First-principles data

We ran rev-vdW-DF2 on Ta5W4Mo [P4/mmm] (remark: doubtful: it includes the strain energy of another functional's geometry) and found that its enthalpy of formation is -0.12 eV/atom. We ran r2SCAN+D3(BJ) on W5S7Se3 [Cm] and found that its average layer-to-layer distance is 6.334 Å. When a neutral W-site vacancy (V(W)) (site 1 of 2) in NbW2MoSe8 [Cm] (24-atom cell, from the pure elements) is calculated with r2SCAN+D3(BJ), the defect formation energy is 3.64 eV. When a substitutional Pt impurity at the Al site (Pt(Al)) in rhombohedral perovskite BiAlO3 (1 in 8) is calculated with DFT-LDA, the computed max. energy gap near EF is 1.962 eV and the computed energy of the lowest unoccupied state relative to the highest occupied state is 0.000 eV. We ran r2SCAN+SOC on a neutral S-on-Se antisite (site 2 of 7) in Ti2Pt2SSe7 [P3m1] (36-atom cell) and found that its N(E) within ~0.4 eV of EF is 0.320 states/eV per atom. When the (11-20) surface of Sc4InAl [P-6m2] (7.4 Å film) is calculated with r²SCAN, the computed E_gap is 0.00 eV. When the (110) surface of VRuCoGa [P4mm] (4.2 Å film) is calculated with PET-OMat-S (machine-learned potential), the surface energy is 1.80 J m⁻². When Co substituting for Ti in Ti2AlC MAX phase [P63/mmc] (1 in 16) is calculated with vdW-DF3-opt2, the N(E) within ~0.4 eV of EF is 0.518 states/eV per atom. We ran PET-OMat-S (machine-learned potential) on TiWCu [P4/nmm] and found that its enthalpy of formation is -0.13 eV/atom. We ran MACE-MPA-0 (machine-learned potential) on the neutral Sb self-interstitial (Sb(i)) in Hf2ZrNi4Sb4 [I-42m] (33-atom cell, from the pure elements) and found that its defect formation energy is 0.65 eV. When a substitutional Cd impurity at the Ga site (Cd(Ga)) in ZrAuGa2 [P4/mmm] (1 in 16) is calculated with r2SCAN+SOC, the N(E) within ~0.4 eV of EF is 0.372 states/eV per atom. We ran GGA-PBEsol on a neutral Cd-site vacancy (V(Cd)) (next to 1 Se and 3 Te) in Cd4Zn3Se2Te5 [R3m] (42-atom cell) and found that its computed energy of the lowest unoccupied state relative to the highest occupied state is 0.000 eV. When TaNb3Ni2Si4 [Cm] is calculated with BEEF-vdW, the enthalpy of formation is -0.70 eV/atom. We ran HSE on the (101) surface of Ba3Y2O6 [I4/mmm] (4.3 Å film) and found that its computed lowest direct band-gap energy E_dir is 3.626 eV. We ran HSE on a substitutional S impurity at the O site (S(O)) (4-fold site) in potassium silver carbonate [Ibca] (1 in 12) and found that its lattice constant a is 5.932 Å, its lattice constant b is 6.375 Å, its c lattice constant is 20.69 Å, its d_avg (doped site to nearest atom) is 1.776 Å and its relative change in mean atomic volume is 7.277 %. When Ru6Pt [R-3m] is calculated with GGA-PBEsol, the volume per atom is 13.6 Å^3/atom.